Simulation summary

Calculations on the (0 0 1) facet of AlV4Se8 (space group F-43m) (15.1 Å thick layer) with HSE06 hybrid DFT (remark: doubtful: it includes the strain energy of another functional's geometry) yield a surface energy of -0.24 J/m2.
Calculations on an antimony-on-silicon substitution (Sb_Si) in WHfSi (space group Pnma) (1 of 8 replaced) with AM05 (remark: doubtful: it includes the strain energy of another functional's geometry) yield a substitution energy of 2.45 eV.
Calculations on Pb substituting for In (site 4 of 4) in In2SiO5 (space group P-1) (1 in 8) with HLE16 (remark: doubtful) yield a calculated widest gap near the Fermi level of 1.443 eV.
With PET-MAD-S 1.6 (machine-learned potential), we obtain for Ga8Ag6Pd2SrBa3 (space group Fmm2) a shear modulus (Hill average) of 20.76 GPa, a Young's modulus (Hill average) of 55.61 GPa, a highest zone-centre vibration of the computed cell of 190.8 cm⁻¹, an energy of mixing from Ba2PdAg3Ga4 and Sr2PdAg3Ga4 in the P-4m2 structure of 0.896 meV/atom, a Poisson's ratio (Hill average) of 0.339 and a longitudinal speed of sound in a polycrystal of 3.474 km/s.
Calculations on Ti3Si (space group Pm-3n) with r2SCAN-L yield a density of states within about 0.4 eV of the Fermi level of 1.419 states/eV per atom.
Calculations on a neutral bromine vacancy (V_Br) in Cu2TeBr6 (space group R-3) (calculated in a cell of 36 atoms) with mTASK yield a net spin moment of the cell of 1 μB and a largest spin moment on one atom of 0.341 μB.
Calculations on a slab cut parallel to the (11-20) plane of CuKTe (~11 Å thick, indexed on the ordered crystal's axes, outermost K replaced by Cs) with vdW-DF-cx yield an ionization energy of 3.43 eV.
Calculations on MgSr2S2I2 (space group I4/mmm) with MS2 yield a volume of 29.5 Å³/atom.
Calculations on Ag2LaCa2Ge2 (space group R-3m) with r2SCAN meta-GGA yield a lattice constant a of 4.609 Å, a lattice constant c of 27.92 Å, a density of 5.626 g/cm³, a mean distance to the nearest neighbour of 2.872 Å and a shortest distance between two atoms of 2.661 Å.
With DFT-LDA, we obtain for Ni2Ti6N (space group C2/m) a density of states within about 0.2 eV of the Fermi level of 0.880 states/eV per atom.
Calculations on neutral cesium on the rubidium site (Cs_Rb) (site 1 of 3) in Sn2Cd2Rb3Cs (space group Pm) (32-site supercell, all Δμ = 0 relative to the elemental phases) with vdW-DF-C09 (remark: doubtful: it includes the strain energy of another functional's geometry) yield a formation energy of -0.17 eV.
Calculations on BaSr3Pd (space group Pm-3m) with MS0 yield a density of states within about 0.4 eV of the Fermi level of 0.818 states/eV per atom.
With r2SCAN meta-GGA, we obtain for neutral tantalum on the titanium site (Ta_Ti) in TaTiSb (space group I4/mmm) (30-site supercell, all Δμ = 0 relative to the elemental phases) a formation energy of 1.12 eV.
Calculations on Hg substituting for Al in La2Ni4AlP3 (space group P-4m2) (1 in 4) with DFT (PBEsol) yield a density of states within about 0.4 eV of the Fermi level of 0.574 states/eV per atom.
With DFT (PBEsol), we obtain for a neutral native sodium interstitial (Na_i) in Na2Te3Mo3O16 (space group C2) (24-site supercell, all Δμ = 0 relative to the elemental phases) (remark: doubtful: the cell isn't fully relaxed) a formation energy of -0.30 eV.
With r2SCAN meta-GGA, we obtain for Zn substituting for Cu in Hf4Ir3Cu (space group Pmm2) (1 in 4) a lattice constant a of 3.170 Å, a lattice constant b of 4.388 Å, a lattice constant c of 10.21 Å, a mean distance from the doped site to its 11 nearest neighbours of 2.872 Å and a change in volume per atom of 0.376 %.
Calculations on the (1 1 0) facet of Al5Ni2Pt2Ru (space group P4mm) (6.4 Å thick layer) with PBEsol+DMFT yield a largest lasting moment of a d shell in the paramagnet of 0.104 μB, a largest instantaneous moment of a d shell of 1.413 μB and a mass enhancement of the quasiparticles of 1.146.
With DFT (PBEsol), we obtain for SrCuBi (space group P63/mmc) a formation energy of -0.53 eV/atom.
With r2SCAN meta-GGA, we obtain for neutral hydrogen at an interstitial site (H_i) in BiAuPd14 (space group P4/mmm) (32-site supercell, all Δμ = 0 relative to the elemental phases) a formation energy of -0.14 eV.
Calculations on a cadmium-on-palladium substitution (Cd_Pd) (10-fold site) in SnPdSc (space group P-62c) (1 of 12 replaced) with r2SCAN+rVV10 (remark: doubtful) yield a density of states within about 0.4 eV of the Fermi level of 0.329 states/eV per atom.
Calculations on the (100) surface of Y3CBi (space group P4/mbm) (3.4 Å film) with DFT-LDA yield a density of states within about 0.2 eV of the Fermi level of 1.206 states/eV per atom.
Calculations on Rh3La2Ge (space group P63/mmc) with DFT (PBEsol) yield a lowest optical phonon at the zone centre (negative if imaginary) of 45.53 cm⁻¹.
Calculations on the (1 1 0) facet of Zn2Lu (space group Imma) (9.1 Å thick layer) with HISS (remark: doubtful: it includes the strain energy of another functional's geometry) yield a surface energy of 1.54 J/m2.
With mBEEF, we obtain for Sc3SiC (space group Pm-3m) a density of states within about 0.4 eV of the Fermi level of 0.435 states/eV per atom.